First-principles data

r²SCAN gives CuKRb₂F₆ (space group I4/m) a fluorine 2p occupation number per atom of 5.7 and a mean energy of the filled fluorine 2p states measured from the valence band edge of -1.61 eV. r2SCAN+U predicts that Ti₄AcCa₃O₁₂ (space group Pm) has an actinium 6d occupation number per atom of 1.1, an occupied Ac 6d band center relative to the Fermi level of -5.94 eV, an actinium 5f occupation number per atom of 0.5, an occupied Ac 5f band center relative to the Fermi level of -5.30 eV, a titanium 3d occupation number per atom of 2.0 and an occupied Ti 3d band center relative to the Fermi level of -5.90 eV. r²SCAN gives In₂LaGe₂ (space group P3̄m1) an indium 5p occupation number per atom of 1.7, an occupied In 5p band center relative to the Fermi level of -4.27 eV, a germanium 4s occupation number per atom of 1.3, an occupied Ge 4s band center relative to the Fermi level of -8.70 eV, a germanium 4p occupation number per atom of 2.9 and an occupied Ge 4p band center relative to the Fermi level of -2.97 eV. r²SCAN gives Ti₄Zr₂N₃S₃ (space group C2/c) a zirconium 4d occupation number per atom of 2.7, an occupied Zr 4d band center relative to the Fermi level of -3.87 eV, a titanium 3d occupation number per atom of 2.7, an occupied Ti 3d band center relative to the Fermi level of -2.99 eV, a nitrogen 2p occupation number per atom of 4.1 and an occupied N 2p band center relative to the Fermi level of -5.60 eV. r²SCAN predicts that FeVAs₂ (space group Pmn2₁) has an arsenic 4p occupation number per atom of 3.7 and an occupied As 4p band center relative to the Fermi level of -4.07 eV. r²SCAN gives IrRu₅V₆ (space group P2/m) a vanadium 3d occupation number per atom of 3.8, an occupied V 3d band center relative to the Fermi level of -2.61 eV, a ruthenium 4d occupation number per atom of 7.3, an occupied Ru 4d band center relative to the Fermi level of -3.25 eV, an iridium 5d occupation number per atom of 7.9 and an occupied Ir 5d band center relative to the Fermi level of -4.00 eV. r²SCAN predicts that Pt₂LaGeSb (space group P2₁/m) has a germanium 4s occupation number per atom of 1.4, an occupied Ge 4s band center relative to the Fermi level of -9.12 eV, a germanium 4p occupation number per atom of 2.8, an occupied Ge 4p band center relative to the Fermi level of -3.63 eV, an antimony 5s occupation number per atom of 1.5 and an occupied Sb 5s band center relative to the Fermi level of -10.32 eV. r²SCAN predicts that Cu₂BiPrO₂Se₂ (space group P4mm) has a praseodymium 5d occupation number per atom of 1.4, a mean energy of the filled praseodymium 5d states measured from the valence band edge of -4.21 eV, a bismuth 6s occupation number per atom of 1.8, a mean energy of the filled bismuth 6s states measured from the valence band edge of -10.08 eV, a bismuth 6p occupation number per atom of 1.5 and a mean energy of the filled bismuth 6p states measured from the valence band edge of -5.08 eV. r²SCAN predicts that HgLa₂O₄ (space group C2/m) has an oxygen 2p occupation number per atom of 4.8 and a mean energy of the filled oxygen 2p states measured from the valence band edge of -1.39 eV. r²SCAN gives CoScH₃ (space group Cmcm) a scandium 3d occupation number per atom of 1.9, a mean energy of the filled scandium 3d states measured from the valence band edge of -3.16 eV, a cobalt 3d occupation number per atom of 7.9, a mean energy of the filled cobalt 3d states measured from the valence band edge of -1.87 eV, a hydrogen 1s occupation number per atom of 1.3 and a mean energy of the filled hydrogen 1s states measured from the valence band edge of -5.87 eV. r2SCAN+rVV10 gives WTe₃ (space group P2₁/c) a tungsten 5d occupation number per atom of 5.2, an occupied W 5d band center relative to the Fermi level of -2.70 eV, a tellurium 5s occupation number per atom of 1.8, an occupied Te 5s band center relative to the Fermi level of -11.77 eV, a tellurium 5p occupation number per atom of 4.1 and an occupied Te 5p band center relative to the Fermi level of -3.53 eV. r²SCAN predicts that Pt₅PdTi₂ (space group Pbam) has a titanium 3d occupation number per atom of 2.7, an occupied Ti 3d band center relative to the Fermi level of -3.46 eV, a palladium 4d occupation number per atom of 9.2, an occupied Pd 4d band center relative to the Fermi level of -3.80 eV, a platinum 5d occupation number per atom of 9.0 and an occupied Pt 5d band center relative to the Fermi level of -4.17 eV. r²SCAN gives IrMnMoGe (space group F4̄3m) a germanium 4s occupation number per atom of 1.3, an occupied Ge 4s band center relative to the Fermi level of -10.24 eV, a germanium 4p occupation number per atom of 2.9 and an occupied Ge 4p band center relative to the Fermi level of -4.93 eV. r²SCAN gives Ga₃RhV₁₂ (space group Pmmm) a gallium 4p occupation number per atom of 2.7 and an occupied Ga 4p band center relative to the Fermi level of -2.95 eV. r²SCAN gives CaB₂TeO₆ (space group R3̄) a boron 2p occupation number per atom of 1.0, a mean energy of the filled boron 2p states measured from the valence band edge of -5.44 eV, a tellurium 5s occupation number per atom of 1.8, a mean energy of the filled tellurium 5s states measured from the valence band edge of -8.85 eV, a tellurium 5p occupation number per atom of 1.7 and a mean energy of the filled tellurium 5p states measured from the valence band edge of -6.30 eV. r²SCAN gives Y8IrPd2 (space group C2/m) an yttrium 4d occupation number per atom of 2.1, an occupied Y 4d band center relative to the Fermi level of -1.53 eV, an iridium 5d occupation number per atom of 8.0, an occupied Ir 5d band center relative to the Fermi level of -2.72 eV, a palladium 4d occupation number per atom of 9.2 and an occupied Pd 4d band center relative to the Fermi level of -3.38 eV. r2SCAN+rVV10 gives TaKCs₂Po₄ (space group I4̄2m) a cesium 5p occupation number per atom of 6.0, a mean energy of the filled cesium 5p states measured from the valence band edge of -8.62 eV, a potassium 3p occupation number per atom of 6.0, a mean energy of the filled potassium 3p states measured from the valence band edge of -14.05 eV, a tantalum 5d occupation number per atom of 3.7 and a mean energy of the filled tantalum 5d states measured from the valence band edge of -1.70 eV. r²SCAN gives Cu2AuAsS4 (space group I-42m) a copper 3d occupation number per atom of 9.7, an occupied Cu 3d band center relative to the Fermi level of -2.35 eV, a gold 5d occupation number per atom of 9.7, an occupied Au 5d band center relative to the Fermi level of -3.79 eV, an arsenic 4s occupation number per atom of 1.5 and an occupied As 4s band center relative to the Fermi level of -13.46 eV. r2SCAN+rVV10 gives K₃TeF (space group Pm3̄m) a potassium 3p occupation number per atom of 6.0, a mean energy of the filled potassium 3p states measured from the valence band edge of -13.57 eV, a tellurium 5s occupation number per atom of 1.8, a mean energy of the filled tellurium 5s states measured from the valence band edge of -8.94 eV, a tellurium 5p occupation number per atom of 5.3 and a mean energy of the filled tellurium 5p states measured from the valence band edge of -0.53 eV. r2SCAN+rVV10 gives PtLa₄PSe₂ (space group P2/m) a phosphorus 3p occupation number per atom of 3.8, an occupied P 3p band center relative to the Fermi level of -2.41 eV, a selenium 4p occupation number per atom of 4.5 and an occupied Se 4p band center relative to the Fermi level of -3.95 eV. r2SCAN+U+rVV10 predicts that C₁₀H₁₆CoO₁₀ (space group P1̄) has an oxygen 2p occupation number per atom of 4.8 and a mean energy of the filled oxygen 2p states measured from the valence band edge of -4.83 eV. r2SCAN+rVV10 gives InCs₃Se₃ (space group C2/m) a cesium 5p occupation number per atom of 6.0, a mean energy of the filled cesium 5p states measured from the valence band edge of -7.93 eV, an indium 5s occupation number per atom of 1.0, a mean energy of the filled indium 5s states measured from the valence band edge of -5.23 eV, an indium 5p occupation number per atom of 1.7 and a selenium 4p occupation number per atom of 5.0. r²SCAN predicts that GaCr₃C₂ (space group P6₃/mmc) has a carbon 2p occupation number per atom of 3.3 and an occupied C 2p band center relative to the Fermi level of -4.38 eV. r2SCAN+rVV10 predicts that SnOHCl (space group C2/m) has a tin 5s occupation number per atom of 1.8, a mean energy of the filled tin 5s states measured from the valence band edge of -4.21 eV, a tin 5p occupation number per atom of 1.1, a mean energy of the filled tin 5p states measured from the valence band edge of -3.44 eV, an oxygen 2p occupation number per atom of 5.0 and a mean energy of the filled oxygen 2p states measured from the valence band edge of -4.96 eV.